crystal & symmetry & system & functional & remark & result \\
\hline
TaAu$_2$ & P6$_3$/mmc & - & HISS+SOC & - & electronic DOS in a window of about ±0.2 eV centered on the Fermi energy 0.443 states/eV per atom \\
Ti4C2GeSn & P-6m2 & - & SCAN & doubtful: it includes the strain energy of another functional's geometry & E$_f$ -0.9 eV atom⁻¹ \\
Li$_2$Au$_2$TiS$_4$ & I$\bar{4}$2m & - & DFT-PBEsol & - & Debye characteristic temperature from elastic data 208.8 K \\
BaSr2Sb2 & P-3m1 & - & DFT (LDA) & - & Hill-averaged shear modulus G$_H$ 16.86 GPa; Young's modulus E in the Hill approximation 43.27 GPa; C$_{11}$ 62.93 GPa; C$_{12}$ 26.41 GPa; C$_{13}$ 24.62 GPa \\
ordered Si$_{2.5}$Ge$_{0.5}$C$_2$ & Cm & - & r²SCAN+SOC & doubtful: it includes the strain energy of another functional's geometry & E$_f$ 0.0 eV atom⁻¹ \\
BeAg2SnTe3Se & P1 & - & PET-OMAD-S (machine-learned potential) & - & lowest optical phonon frequency at Γ (imaginary shown as negative) 30.98 cm-1 \\
GaBr$_2$I & P$\bar{1}$ & pressure: 8 GPa & PET-MAD-S 1.6+D3(BJ) (machine-learned potential) & - & average volume per atom 26 Å3/atom \\
Hf$_4$NiGe & I422 & - & optB88-vdW & doubtful: the average over energy may be far from the value at the Fermi level itself, and can even change the other way & electronic DOS in a window of about ±0.2 eV centered on the Fermi energy 1.151 states/eV per atom \\
B2 NiMn & Pm$\bar{3}$m & uniaxial strain ∥ [111]: +3% & r²SCAN+SOC & - & magnetic moment 2.4 μB per atom \\
CsNaPdH$_2$ & I4mm & - & mBJ & - & average electron effective mass 0.47 m_e \\
Cs$_2$HgBr & Cmcm & - & DFT-PBEsol & - & average volume per atom 49 Å3/atom \\
Mg$_2$HgZn$_2$Se$_5$ & I$\bar{4}$m2 & pressure: 1.5 GPa & DFT-PBEsol & doubtful & static dielectric constant ε$_0$ 11 \\
MgYGaSn & Pmmm & - & DFT-r2SCAN & - & unit-cell parameter a 4.286 Å; cell parameter along the b axis 4.513 Å; cell parameter along the c axis 4.633 Å; theoretical density 5.590 g/cm³; mean nearest-neighbour distance 3.112 Å \\
ordered MgS$_{0.5}$Se$_{0.5}$ & R$\bar{3}$m & - & DFT-r2SCAN & - & average volume per atom 19 Å3/atom \\
Ba$_3$Ti$_2$O$_7$ & Fmm2 & pressure: 2.5 GPa & DFT-r2SCAN & - & average volume per atom 14 Å3/atom \\
Sr2Mg2Au2SiGe3 & C2 & - & DFT-r2SCAN & - & theoretical density 6.704 g/cm³; mean nearest-neighbour distance 2.695 Å; unit-cell parameter a 6.191 Å; cell parameter along the b axis 11.16 Å; cell parameter along the c axis 6.195 Å; cell angle beta (conventional cell) 90.39 ° \\
SrCaAuAs & F$\bar{4}$3m & - & evGW0@r²SCAN & - & calculated electronic band gap 0.8 eV \\
BaSrAg2P2 & P-3m1 & - & PET-OMAD-S (machine-learned potential) & without LO-TO splitting & highest phonon wavenumber at q = 0 (without LO–TO splitting) 239 cm-1 \\
PbMg$_3$SeTe$_3$ & Pmm2 & - & r²SCAN+rVV10 & - & calculated electronic band gap 1.5 eV \\
LaAuZnGa$_2$ & I$\bar{4}$m2 & using the LaCuZnGa$_2$ cell parameters & DFT-PBEsol & without LO-TO splitting & highest phonon wavenumber at q = 0 (without LO–TO splitting) 263 cm-1 \\
MnRu$_2$Sn & Fm$\bar{3}$m & - & DFT-PBEsol & not the ground state & E$_f$ -0.1 eV atom⁻¹ \\
HfZr$_2$N & C2 & uniaxial strain ∥ [100]: -1% & DFT-PBEsol & - & lowest optical phonon frequency at Γ (imaginary shown as negative) 82.67 cm-1 \\
Al$_2$Ga$_2$SbAs$_3$ & Pmm2 & +1.5% (001) biaxial strain & DFT-PBEsol & - & lowest optical phonon frequency at Γ (imaginary shown as negative) 54.80 cm-1 \\
Pb4ZnS4Te & Imm2 & - & r²SCANh & - & calculated smallest direct gap 1.102 eV \\